Relaxed structures from a DFT study of CH2CH2I adsorbed on Ir(111) precovered with 2.5 Me-amd per nm²

They can include metastable forms and reference structures, such as a clean host or a free molecule. Learned potentials proposed many of the starting structures, and made any amorphous part.

A slab (C18H40IIr150N8), relaxed in rev-vdW-DF2 with the first 100 atoms held:
217
Lattice="13.643 0 0 -6.8215 11.8152 0 0 0 30" pbc="T T F"
Ir 1.364 0.788 6
Ir 4.093 0.788 6
Ir 6.821 0.788 6
Ir 9.55 0.788 6
Ir 12.279 0.788 6
Ir 0 3.151 6
Ir 2.729 3.151 6
Ir 5.457 3.151 6
Ir 8.186 3.151 6
Ir 10.914 3.151 6
Ir -1.364 5.514 6
Ir 1.364 5.514 6
Ir 4.093 5.514 6
Ir 6.822 5.514 6
Ir 9.55 5.514 6
Ir -2.729 7.877 6
Ir 0 7.877 6
Ir 2.729 7.877 6
Ir 5.457 7.877 6
Ir 8.186 7.877 6
Ir -4.093 10.24 6
Ir -1.364 10.24 6
Ir 1.364 10.24 6
Ir 4.093 10.24 6
Ir 6.822 10.24 6
Ir 0 0 8.228
Ir 2.729 0 8.228
Ir 5.457 0 8.228
Ir 8.186 0 8.228
Ir 10.914 0 8.228
Ir -1.364 2.363 8.228
Ir 1.364 2.363 8.228
Ir 4.093 2.363 8.228
Ir 6.822 2.363 8.228
Ir 9.55 2.363 8.228
Ir -2.729 4.726 8.228
Ir 0 4.726 8.228
Ir 2.729 4.726 8.228
Ir 5.457 4.726 8.228
Ir 8.186 4.726 8.228
Ir -4.093 7.089 8.228
Ir -1.364 7.089 8.228
Ir 1.364 7.089 8.228
Ir 4.093 7.089 8.228
Ir 6.821 7.089 8.228
Ir -5.457 9.452 8.228
Ir -2.729 9.452 8.228
Ir 0 9.452 8.228
Ir 2.729 9.452 8.228
Ir 5.457 9.452 8.228
Ir 0 1.575 10.456
Ir 2.729 1.575 10.456
Ir 5.457 1.575 10.456
Ir 8.186 1.575 10.456
Ir 10.914 1.575 10.456
Ir -1.364 3.938 10.456
Ir 1.364 3.938 10.456
Ir 4.093 3.938 10.456
Ir 6.822 3.938 10.456
Ir 9.55 3.938 10.456
Ir -2.729 6.301 10.456
Ir 0 6.301 10.456
Ir 2.729 6.301 10.456
Ir 5.457 6.301 10.456
Ir 8.186 6.301 10.456
Ir -4.093 8.665 10.456
Ir -1.364 8.665 10.456
Ir 1.364 8.665 10.456
Ir 4.093 8.665 10.456
Ir 6.821 8.665 10.456
Ir -5.457 11.027 10.456
Ir -2.729 11.027 10.456
Ir 0 11.027 10.456
Ir 2.729 11.027 10.456
Ir 5.457 11.027 10.456
Ir 1.364 0.788 12.684
Ir 4.093 0.788 12.684
Ir 6.821 0.788 12.684
Ir 9.55 0.788 12.684
Ir 12.279 0.788 12.684
Ir 0 3.151 12.684
Ir 2.729 3.151 12.684
Ir 5.457 3.151 12.684
Ir 8.186 3.151 12.684
Ir 10.914 3.151 12.684
Ir -1.364 5.514 12.684
Ir 1.364 5.514 12.684
Ir 4.093 5.514 12.684
Ir 6.822 5.514 12.684
Ir 9.55 5.514 12.684
Ir -2.729 7.877 12.684
Ir 0 7.877 12.684
Ir 2.729 7.877 12.684
Ir 5.457 7.877 12.684
Ir 8.186 7.877 12.684
Ir -4.093 10.24 12.684
Ir -1.364 10.24 12.684
Ir 1.364 10.24 12.684
Ir 4.093 10.24 12.684
Ir 6.822 10.24 12.684
Ir 0.003 0 14.87
Ir 2.733 0.018 14.912
Ir 8.192 0.011 14.907
Ir 10.912 0.015 14.912
Ir 1.365 2.37 14.91
Ir 4.079 2.353 14.905
Ir 6.838 2.352 14.912
Ir 9.555 2.361 14.905
Ir 12.262 2.355 14.91
Ir -2.724 4.745 14.911
Ir 0.013 4.721 14.914
Ir 2.714 4.719 14.915
Ir 5.453 4.736 14.9
Ir 8.186 4.724 14.873
Ir -4.093 7.091 14.907
Ir 1.363 7.1 14.904
Ir 4.091 7.089 14.915
Ir 6.801 7.078 14.904
Ir -5.442 9.443 14.906
Ir -2.742 9.441 14.929
Ir 0.012 9.441 14.919
Ir 2.734 9.433 14.943
Ir 5.441 9.447 14.895
Ir -1.36 11.807 14.878
Ir -1.382 7.103 14.954
Ir 4.12 3.94 17.043
Ir 9.532 3.961 17.047
Ir 8.147 6.266 17.045
Ir 6.836 8.687 17.034
Ir 5.486 11.04 17.045
Ir -0.018 1.554 17.051
Ir 5.453 1.571 17.056
Ir -1.366 3.932 17.054
Ir 6.829 3.936 17.055
Ir -0.003 6.285 17.06
Ir 2.708 6.284 17.058
Ir -5.474 11.041 17.056
Ir 2.718 11.011 17.054
Ir -2.732 11.053 17.052
Ir 0.004 11.051 17.05
Ir 2.731 1.591 17.204
Ir 8.191 1.577 17.2
Ir 10.91 1.57 17.197
Ir 1.372 3.94 17.197
Ir -2.754 6.295 17.191
Ir 5.455 6.306 17.197
Ir -4.119 8.655 17.18
Ir -1.347 8.688 17.152
Ir 1.38 8.65 17.215
Ir 4.137 8.678 17.187
N -3.067 6.343 19.236
N 5.244 6.422 19.249
N -4.226 8.376 19.241
N 4.514 8.637 19.237
N 8.403 1.561 19.262
N 10.746 1.592 19.258
N 2.672 1.782 19.264
N 1.506 3.809 19.255
C 1.405 8.469 19.332
H 6.36 1.182 19.434
H 12.801 1.234 19.419
H 5.154 4.347 19.441
H 0.305 5.504 19.427
H 3.657 10.536 19.43
H -3.299 11.703 19.414
H -1.794 4.713 19.463
H -5.054 10.277 19.475
H 0.946 7.51 19.605
H 2.462 8.402 19.621
C -3.859 7.23 19.843
I -1.405 9.348 19.827
H 0.997 10.581 19.802
C 9.574 1.657 19.902
C 2.166 2.841 19.901
C 4.987 7.566 19.888
C 11.976 1.601 20.05
C 1.008 4.926 20.046
C -2.619 5.192 20.009
C 5.5 5.214 20.028
H 7.531 8.975 20.028
C -5.057 9.31 19.996
C 4.354 9.886 19.981
C 3.314 0.746 20.065
C 7.179 1.564 20.06
H 10.222 4.434 20.105
C 0.757 9.56 20.131
H 5.315 10.431 20.058
H 6.583 5.071 20.208
H 1.823 5.613 20.346
H -1.395 2.62 20.381
H 6.901 2.586 20.38
H 4.283 1.077 20.481
H 2.666 0.401 20.89
H 11.906 0.942 20.932
H 0.469 4.59 20.949
H 7.26 0.916 20.95
H 4.957 5.213 20.987
H -2.256 5.484 21.011
H -4.682 9.462 21.024
H 3.943 9.723 20.991
C 9.303 6.942 21.248
H 0.872 9.453 21.224
C 9.567 1.858 21.405
C 2.357 2.975 21.398
H 9.177 5.864 21.398
H 8.338 7.423 21.437
C 5.248 7.667 21.378
H 5.699 8.637 21.622
H 10.472 2.375 21.741
H 8.704 2.459 21.713
H 2.569 4.018 21.667
H 5.933 6.886 21.717
H 3.186 2.362 21.759
H 9.511 0.895 21.941
H 1.448 2.672 21.946
H -3.624 7.308 22.004
H 4.314 7.582 21.961

A slab (C18H40IIr150N8), relaxed in rev-vdW-DF2 with the first 100 atoms held:
217
Lattice="13.643 0 0 -6.8215 11.8152 0 0 0 30" pbc="T T F"
Ir 1.364 0.788 6
Ir 4.093 0.788 6
Ir 6.821 0.788 6
Ir 9.55 0.788 6
Ir 12.279 0.788 6
Ir 0 3.151 6
Ir 2.729 3.151 6
Ir 5.457 3.151 6
Ir 8.186 3.151 6
Ir 10.914 3.151 6
Ir -1.364 5.514 6
Ir 1.364 5.514 6
Ir 4.093 5.514 6
Ir 6.822 5.514 6
Ir 9.55 5.514 6
Ir -2.729 7.877 6
Ir 0 7.877 6
Ir 2.729 7.877 6
Ir 5.457 7.877 6
Ir 8.186 7.877 6
Ir -4.093 10.24 6
Ir -1.364 10.24 6
Ir 1.364 10.24 6
Ir 4.093 10.24 6
Ir 6.822 10.24 6
Ir 0 0 8.228
Ir 2.729 0 8.228
Ir 5.457 0 8.228
Ir 8.186 0 8.228
Ir 10.914 0 8.228
Ir -1.364 2.363 8.228
Ir 1.364 2.363 8.228
Ir 4.093 2.363 8.228
Ir 6.822 2.363 8.228
Ir 9.55 2.363 8.228
Ir -2.729 4.726 8.228
Ir 0 4.726 8.228
Ir 2.729 4.726 8.228
Ir 5.457 4.726 8.228
Ir 8.186 4.726 8.228
Ir -4.093 7.089 8.228
Ir -1.364 7.089 8.228
Ir 1.364 7.089 8.228
Ir 4.093 7.089 8.228
Ir 6.821 7.089 8.228
Ir -5.457 9.452 8.228
Ir -2.729 9.452 8.228
Ir 0 9.452 8.228
Ir 2.729 9.452 8.228
Ir 5.457 9.452 8.228
Ir 0 1.575 10.456
Ir 2.729 1.575 10.456
Ir 5.457 1.575 10.456
Ir 8.186 1.575 10.456
Ir 10.914 1.575 10.456
Ir -1.364 3.938 10.456
Ir 1.364 3.938 10.456
Ir 4.093 3.938 10.456
Ir 6.822 3.938 10.456
Ir 9.55 3.938 10.456
Ir -2.729 6.301 10.456
Ir 0 6.301 10.456
Ir 2.729 6.301 10.456
Ir 5.457 6.301 10.456
Ir 8.186 6.301 10.456
Ir -4.093 8.665 10.456
Ir -1.364 8.665 10.456
Ir 1.364 8.665 10.456
Ir 4.093 8.665 10.456
Ir 6.821 8.665 10.456
Ir -5.457 11.027 10.456
Ir -2.729 11.027 10.456
Ir 0 11.027 10.456
Ir 2.729 11.027 10.456
Ir 5.457 11.027 10.456
Ir 1.364 0.788 12.684
Ir 4.093 0.788 12.684
Ir 6.821 0.788 12.684
Ir 9.55 0.788 12.684
Ir 12.279 0.788 12.684
Ir 0 3.151 12.684
Ir 2.729 3.151 12.684
Ir 5.457 3.151 12.684
Ir 8.186 3.151 12.684
Ir 10.914 3.151 12.684
Ir -1.364 5.514 12.684
Ir 1.364 5.514 12.684
Ir 4.093 5.514 12.684
Ir 6.822 5.514 12.684
Ir 9.55 5.514 12.684
Ir -2.729 7.877 12.684
Ir 0 7.877 12.684
Ir 2.729 7.877 12.684
Ir 5.457 7.877 12.684
Ir 8.186 7.877 12.684
Ir -4.093 10.24 12.684
Ir -1.364 10.24 12.684
Ir 1.364 10.24 12.684
Ir 4.093 10.24 12.684
Ir 6.822 10.24 12.684
Ir 0.003 0.019 14.906
Ir 5.458 0.006 14.896
Ir 8.187 0.001 14.874
Ir 10.923 0.019 14.903
Ir -1.365 2.365 14.907
Ir 1.352 2.354 14.913
Ir 4.102 2.358 14.894
Ir 6.806 2.357 14.893
Ir 9.569 2.359 14.916
Ir -2.729 4.742 14.916
Ir 0.009 4.728 14.88
Ir 2.734 4.742 14.916
Ir 5.453 4.744 14.914
Ir 8.184 4.719 14.886
Ir -4.092 7.088 14.907
Ir -1.375 7.08 14.912
Ir 6.804 7.081 14.913
Ir -5.445 9.438 14.914
Ir -2.74 9.439 14.913
Ir 0.016 9.438 14.914
Ir 2.733 9.447 14.909
Ir 5.446 9.445 14.912
Ir -4.089 11.81 14.88
Ir 1.393 7.098 14.958
Ir 4.095 7.109 14.967
Ir -1.351 3.969 17.05
Ir -1.351 8.688 17.048
Ir 5.471 11.021 17.043
Ir 2.711 11.076 17.038
Ir 2.739 1.558 17.056
Ir 8.173 1.576 17.053
Ir 1.353 3.927 17.059
Ir 4.086 3.883 17.052
Ir 6.835 3.93 17.061
Ir 9.532 3.943 17.065
Ir -0.012 6.287 17.061
Ir 8.17 6.275 17.051
Ir 6.83 8.673 17.06
Ir -5.455 11.03 17.055
Ir -2.731 11.032 17.059
Ir 0.01 11.039 17.05
Ir -0.007 1.571 17.208
Ir 5.454 1.556 17.244
Ir 10.914 1.581 17.196
Ir 2.736 6.237 17.207
Ir -2.731 6.311 17.203
Ir 5.459 6.283 17.195
Ir -4.091 8.671 17.203
Ir 1.355 8.678 17.186
Ir 4.083 8.723 17.196
N 11.095 1.58 19.25
N 5.32 6.225 19.248
N 1.509 8.834 19.232
N 3.839 9.037 19.231
N -0.206 1.604 19.257
N 2.979 6.045 19.254
N -2.861 6.45 19.254
N -3.964 8.516 19.256
H 1.842 1.235 19.447
C 5.503 1.367 19.37
H -1.634 4.766 19.43
H 0.948 5.558 19.394
H 7.406 6.066 19.37
H -4.545 10.516 19.417
H 9.083 1.046 19.454
H -0.465 8.21 19.507
H 5.906 8.935 19.479
H 6.298 0.648 19.618
H 4.538 0.961 19.709
H 6.732 3.154 19.654
C 2.653 9.157 19.845
C 12.262 1.701 19.894
C 5.773 2.704 19.941
H 4.95 3.423 19.859
C 4.153 6.133 19.898
C -3.491 7.441 19.898
C 9.861 1.563 20.037
C 6.55 6.217 20.047
C 0.268 8.864 20.004
C 5.041 9.394 19.978
H -0.167 9.881 20.036
H 5.214 10.49 19.968
C 1.016 1.623 20.061
C -2.335 5.344 20.051
C 1.8 5.733 20.065
C -4.47 9.629 20.061
H 9.487 2.585 20.238
H 1.293 2.65 20.364
H 10.503 4.655 20.368
H 8.161 9.425 20.459
H 6.709 7.177 20.572
H 1.956 4.821 20.67
H 1.527 6.561 20.74
H 6.556 5.401 20.788
H -1.79 5.7 20.943
H -3.792 9.873 20.897
H 0.928 0.989 20.958
H 9.98 1.028 20.991
H 0.412 8.499 21.034
H 5.006 9.036 21.021
C 2.596 9.715 21.253
C 12.262 1.98 21.383
C 4.164 6.107 21.41
C -3.682 7.327 21.396
H 1.663 10.269 21.41
H 3.423 10.41 21.429
H 11.355 2.514 21.683
H -0.519 2.599 21.659
H 9.756 6.287 21.68
H -4.522 7.938 21.739
H 4.292 5.079 21.792
H 3.232 6.505 21.825
H 4.993 6.702 21.809
H -2.783 7.652 21.945
H 12.319 1.051 21.976
H 2.654 8.925 22.02
I 6.064 2.547 22.226

A slab (C18H40IIr150N8), relaxed in rev-vdW-DF2 with the first 100 atoms held:
217
Lattice="13.643 0 0 -6.8215 11.8152 0 0 0 30" pbc="T T F"
Ir 1.364 0.788 6
Ir 4.093 0.788 6
Ir 6.821 0.788 6
Ir 9.55 0.788 6
Ir 12.279 0.788 6
Ir 0 3.151 6
Ir 2.729 3.151 6
Ir 5.457 3.151 6
Ir 8.186 3.151 6
Ir 10.914 3.151 6
Ir -1.364 5.514 6
Ir 1.364 5.514 6
Ir 4.093 5.514 6
Ir 6.822 5.514 6
Ir 9.55 5.514 6
Ir -2.729 7.877 6
Ir 0 7.877 6
Ir 2.729 7.877 6
Ir 5.457 7.877 6
Ir 8.186 7.877 6
Ir -4.093 10.24 6
Ir -1.364 10.24 6
Ir 1.364 10.24 6
Ir 4.093 10.24 6
Ir 6.822 10.24 6
Ir 0 0 8.228
Ir 2.729 0 8.228
Ir 5.457 0 8.228
Ir 8.186 0 8.228
Ir 10.914 0 8.228
Ir -1.364 2.363 8.228
Ir 1.364 2.363 8.228
Ir 4.093 2.363 8.228
Ir 6.822 2.363 8.228
Ir 9.55 2.363 8.228
Ir -2.729 4.726 8.228
Ir 0 4.726 8.228
Ir 2.729 4.726 8.228
Ir 5.457 4.726 8.228
Ir 8.186 4.726 8.228
Ir -4.093 7.089 8.228
Ir -1.364 7.089 8.228
Ir 1.364 7.089 8.228
Ir 4.093 7.089 8.228
Ir 6.821 7.089 8.228
Ir -5.457 9.452 8.228
Ir -2.729 9.452 8.228
Ir 0 9.452 8.228
Ir 2.729 9.452 8.228
Ir 5.457 9.452 8.228
Ir 0 1.575 10.456
Ir 2.729 1.575 10.456
Ir 5.457 1.575 10.456
Ir 8.186 1.575 10.456
Ir 10.914 1.575 10.456
Ir -1.364 3.938 10.456
Ir 1.364 3.938 10.456
Ir 4.093 3.938 10.456
Ir 6.822 3.938 10.456
Ir 9.55 3.938 10.456
Ir -2.729 6.301 10.456
Ir 0 6.301 10.456
Ir 2.729 6.301 10.456
Ir 5.457 6.301 10.456
Ir 8.186 6.301 10.456
Ir -4.093 8.665 10.456
Ir -1.364 8.665 10.456
Ir 1.364 8.665 10.456
Ir 4.093 8.665 10.456
Ir 6.821 8.665 10.456
Ir -5.457 11.027 10.456
Ir -2.729 11.027 10.456
Ir 0 11.027 10.456
Ir 2.729 11.027 10.456
Ir 5.457 11.027 10.456
Ir 1.364 0.788 12.684
Ir 4.093 0.788 12.684
Ir 6.821 0.788 12.684
Ir 9.55 0.788 12.684
Ir 12.279 0.788 12.684
Ir 0 3.151 12.684
Ir 2.729 3.151 12.684
Ir 5.457 3.151 12.684
Ir 8.186 3.151 12.684
Ir 10.914 3.151 12.684
Ir -1.364 5.514 12.684
Ir 1.364 5.514 12.684
Ir 4.093 5.514 12.684
Ir 6.822 5.514 12.684
Ir 9.55 5.514 12.684
Ir -2.729 7.877 12.684
Ir 0 7.877 12.684
Ir 2.729 7.877 12.684
Ir 5.457 7.877 12.684
Ir 8.186 7.877 12.684
Ir -4.093 10.24 12.684
Ir -1.364 10.24 12.684
Ir 1.364 10.24 12.684
Ir 4.093 10.24 12.684
Ir 6.822 10.24 12.684
Ir 2.732 0 14.873
Ir 5.467 0.014 14.9
Ir 8.186 0.022 14.907
Ir 6.831 2.344 14.942
Ir -1.349 2.353 14.914
Ir 1.353 2.352 14.91
Ir 4.105 2.364 14.895
Ir 9.549 2.363 14.912
Ir -0.001 4.726 14.881
Ir 2.734 4.74 14.916
Ir 5.46 4.739 14.917
Ir 8.199 4.711 14.92
Ir 10.896 4.716 14.916
Ir -4.091 7.109 14.913
Ir -1.362 7.112 14.915
Ir 1.383 7.079 14.92
Ir 4.098 7.084 14.911
Ir 6.804 7.078 14.91
Ir -5.445 9.444 14.91
Ir -0.016 9.445 14.918
Ir 2.727 9.449 14.875
Ir -2.724 9.45 14.907
Ir 5.463 9.469 14.91
Ir 4.111 11.807 14.91
Ir 6.82 11.813 14.906
Ir 10.924 1.581 17.041
Ir -5.425 11.031 17.046
Ir 2.724 11.005 17.049
Ir -2.737 11.062 17.041
Ir 2.724 1.565 17.055
Ir 1.351 3.942 17.057
Ir 4.077 3.908 17.054
Ir -1.352 3.951 17.066
Ir 6.804 3.952 17.06
Ir -2.713 6.283 17.057
Ir -0.007 6.287 17.06
Ir 8.181 6.317 17.052
Ir 1.382 8.678 17.061
Ir 4.081 8.691 17.052
Ir 6.821 8.664 17.054
Ir 0.008 11.021 17.058
Ir -0.007 1.572 17.203
Ir 5.422 1.566 17.218
Ir 8.205 1.581 17.208
Ir 9.546 3.952 17.19
Ir 2.727 6.291 17.21
Ir 5.45 6.294 17.2
Ir -4.085 8.669 17.188
Ir -1.364 8.663 17.195
Ir 5.452 11.034 17.196
N 8.569 1.647 19.246
N 9.463 3.809 19.245
N -3.895 8.826 19.235
N -1.558 8.775 19.249
N -0.084 1.382 19.254
C 5.176 1.44 19.341
N 2.941 6.23 19.263
N 5.284 6.297 19.255
N 5.554 11.175 19.254
H 0.628 3.334 19.434
H 0.884 5.872 19.44
H 7.356 6.051 19.389
H 0.501 8.483 19.425
H 7.676 8.724 19.416
H 4.178 9.608 19.432
H 0.868 11.579 19.439
H 9.824 5.86 19.452
H 4.148 1.108 19.553
H 5.87 0.679 19.71
H 4.665 3.531 19.72
H 6.449 3.172 19.77
C 13.048 0.325 19.896
C 9.171 2.666 19.876
C 5.437 2.775 19.911
C 4.114 6.314 19.905
C -2.725 8.954 19.875
C 8.352 0.422 20.016
C 9.958 4.937 20.036
C -5.111 9.112 19.987
C 0.555 2.428 20.051
C 1.754 6.023 20.094
C 6.501 6.204 20.064
C -0.34 8.805 20.055
C 4.934 10.115 20.051
H -5.263 10.203 20.097
H -2.603 4.842 20.246
H 2.477 11.682 20.163
H 1.584 2.147 20.349
H 5.669 9.349 20.363
H -0.108 9.822 20.417
H 6.689 7.128 20.637
H 1.866 5.132 20.737
H 1.544 6.892 20.737
H 6.458 5.356 20.769
H -0.41 8.122 20.919
H 4.429 10.512 20.947
H 7.888 0.627 20.995
H -0.031 2.677 20.952
H 9.404 5.045 20.983
H 8.536 8.637 20.982
C 9.55 2.498 21.331
C -2.746 9.345 21.337
C 13.257 0.216 21.392
C 4.107 6.417 21.414
H 9.946 1.488 21.502
H -3.461 10.164 21.497
H 10.322 3.213 21.629
H 0.589 0.628 21.678
H -1.77 9.693 21.683
H 6.404 10.989 21.724
H 5.024 6.882 21.789
H 3.258 7.018 21.759
H 4.03 5.422 21.883
H 12.486 0.772 21.952
H 8.677 2.627 21.993
H -3.055 8.503 21.977
I 5.357 2.638 22.238

A slab (C18H40IIr150N8), relaxed in rev-vdW-DF2 with the first 100 atoms held:
217
Lattice="13.643 0 0 -6.8215 11.8152 0 0 0 30" pbc="T T F"
Ir 1.364 0.788 6
Ir 4.093 0.788 6
Ir 6.821 0.788 6
Ir 9.55 0.788 6
Ir 12.279 0.788 6
Ir 0 3.151 6
Ir 2.729 3.151 6
Ir 5.457 3.151 6
Ir 8.186 3.151 6
Ir 10.914 3.151 6
Ir -1.364 5.514 6
Ir 1.364 5.514 6
Ir 4.093 5.514 6
Ir 6.822 5.514 6
Ir 9.55 5.514 6
Ir -2.729 7.877 6
Ir 0 7.877 6
Ir 2.729 7.877 6
Ir 5.457 7.877 6
Ir 8.186 7.877 6
Ir -4.093 10.24 6
Ir -1.364 10.24 6
Ir 1.364 10.24 6
Ir 4.093 10.24 6
Ir 6.822 10.24 6
Ir 0 0 8.228
Ir 2.729 0 8.228
Ir 5.457 0 8.228
Ir 8.186 0 8.228
Ir 10.914 0 8.228
Ir -1.364 2.363 8.228
Ir 1.364 2.363 8.228
Ir 4.093 2.363 8.228
Ir 6.822 2.363 8.228
Ir 9.55 2.363 8.228
Ir -2.729 4.726 8.228
Ir 0 4.726 8.228
Ir 2.729 4.726 8.228
Ir 5.457 4.726 8.228
Ir 8.186 4.726 8.228
Ir -4.093 7.089 8.228
Ir -1.364 7.089 8.228
Ir 1.364 7.089 8.228
Ir 4.093 7.089 8.228
Ir 6.821 7.089 8.228
Ir -5.457 9.452 8.228
Ir -2.729 9.452 8.228
Ir 0 9.452 8.228
Ir 2.729 9.452 8.228
Ir 5.457 9.452 8.228
Ir 0 1.575 10.456
Ir 2.729 1.575 10.456
Ir 5.457 1.575 10.456
Ir 8.186 1.575 10.456
Ir 10.914 1.575 10.456
Ir -1.364 3.938 10.456
Ir 1.364 3.938 10.456
Ir 4.093 3.938 10.456
Ir 6.822 3.938 10.456
Ir 9.55 3.938 10.456
Ir -2.729 6.301 10.456
Ir 0 6.301 10.456
Ir 2.729 6.301 10.456
Ir 5.457 6.301 10.456
Ir 8.186 6.301 10.456
Ir -4.093 8.665 10.456
Ir -1.364 8.665 10.456
Ir 1.364 8.665 10.456
Ir 4.093 8.665 10.456
Ir 6.821 8.665 10.456
Ir -5.457 11.027 10.456
Ir -2.729 11.027 10.456
Ir 0 11.027 10.456
Ir 2.729 11.027 10.456
Ir 5.457 11.027 10.456
Ir 1.364 0.788 12.684
Ir 4.093 0.788 12.684
Ir 6.821 0.788 12.684
Ir 9.55 0.788 12.684
Ir 12.279 0.788 12.684
Ir 0 3.151 12.684
Ir 2.729 3.151 12.684
Ir 5.457 3.151 12.684
Ir 8.186 3.151 12.684
Ir 10.914 3.151 12.684
Ir -1.364 5.514 12.684
Ir 1.364 5.514 12.684
Ir 4.093 5.514 12.684
Ir 6.822 5.514 12.684
Ir 9.55 5.514 12.684
Ir -2.729 7.877 12.684
Ir 0 7.877 12.684
Ir 2.729 7.877 12.684
Ir 5.457 7.877 12.684
Ir 8.186 7.877 12.684
Ir -4.093 10.24 12.684
Ir -1.364 10.24 12.684
Ir 1.364 10.24 12.684
Ir 4.093 10.24 12.684
Ir 6.822 10.24 12.684
Ir 2.73 0.003 14.874
Ir 5.459 0.009 14.895
Ir 8.185 -0.001 14.881
Ir 12.264 2.347 14.907
Ir 1.365 2.387 14.917
Ir 4.105 2.362 14.9
Ir 6.815 2.357 14.9
Ir 9.558 2.351 14.92
Ir 0.008 4.723 14.912
Ir 5.455 4.726 14.883
Ir 8.184 4.742 14.92
Ir 10.912 4.723 14.875
Ir -4.091 7.093 14.906
Ir -1.35 7.079 14.916
Ir 4.078 7.08 14.908
Ir 6.839 7.082 14.909
Ir -5.436 9.444 14.91
Ir -2.736 9.438 14.912
Ir 0.015 9.437 14.914
Ir 2.715 9.437 14.905
Ir 5.458 9.471 14.905
Ir 4.094 11.811 14.907
Ir 6.804 11.805 14.909
Ir 2.711 4.738 14.964
Ir 1.35 7.076 14.966
Ir -1.411 3.917 17.045
Ir -2.727 6.269 17.047
Ir 4.129 8.689 17.045
Ir 6.802 8.674 17.043
Ir 0.023 1.58 17.055
Ir 2.735 1.555 17.051
Ir 8.174 1.56 17.064
Ir 4.121 3.924 17.063
Ir 6.81 3.932 17.063
Ir 9.545 3.941 17.061
Ir 5.472 6.296 17.056
Ir -1.368 8.673 17.055
Ir -5.443 11.049 17.054
Ir -2.732 11.035 17.051
Ir -0.001 11.034 17.052
Ir 2.697 11.024 17.053
Ir 10.905 1.571 17.2
Ir 1.36 3.93 17.192
Ir -0.046 6.264 17.19
Ir 2.783 6.342 17.199
Ir 8.185 6.317 17.215
Ir -4.096 8.675 17.194
Ir 1.375 8.676 17.198
Ir 5.467 11.042 17.195
Ir 5.456 1.563 17.265
N 1.118 3.994 19.235
N -0.142 5.966 19.231
N 2.852 6.626 19.243
N -4.167 8.554 19.248
N 1.587 8.595 19.245
N 5.359 11.18 19.244
N 11 1.387 19.253
N 8.303 6.527 19.265
C 5.4 1.288 19.388
H 6.956 4.957 19.449
H 6.786 9.663 19.421
H -3.472 10.524 19.386
H 2.543 2.49 19.481
H 10.292 3.343 19.455
H 3.718 4.742 19.461
H -1.012 7.848 19.457
H 0.151 10.092 19.481
H 5.944 0.363 19.624
H 4.353 1.169 19.703
H 7.098 2.597 19.765
C 11.499 0.32 19.889
H 5.484 3.405 19.898
C 0.324 4.876 19.853
C 8.95 7.511 19.901
C 2.361 7.701 19.87
C 6.038 2.469 20.006
C 1.671 2.89 20.018
C 3.653 5.685 20.022
C -0.974 6.889 19.994
C -3.598 9.647 20.039
C 1.021 9.695 20.026
C 5.998 10.128 20.033
H 0.946 2.058 20.116
C 10.358 2.425 20.059
C 7.675 5.49 20.08
H -2.017 6.52 20.068
H 1.738 10.53 20.141
H 4.686 6.053 20.169
H 5.283 9.328 20.305
H 9.33 2.14 20.351
H 8.409 4.751 20.449
H -2.601 9.392 20.443
H 7.13 5.909 20.943
H -4.26 9.941 20.87
H 6.47 10.528 20.947
H 10.938 2.655 20.969
H 2.006 3.213 21.018
H 3.202 5.468 21.005
H -0.576 7.074 21.006
H 0.677 9.366 21.02
C -0.092 4.614 21.286
C 2.72 7.927 21.325
C 11.262 0.185 21.379
C 9.093 7.434 21.406
H -0.092 3.539 21.5
H -1.106 4.989 21.469
H 3.72 7.537 21.545
H 2.714 8.994 21.569
H 10.284 0.596 21.655
H 9.183 6.394 21.738
H -3.663 7.976 21.748
H 4.463 10.95 21.687
H 8.217 7.869 21.917
H 12.027 0.722 21.966
H 0.582 5.099 22.011
H 2.012 7.425 22.007
I 6.134 2.276 22.291
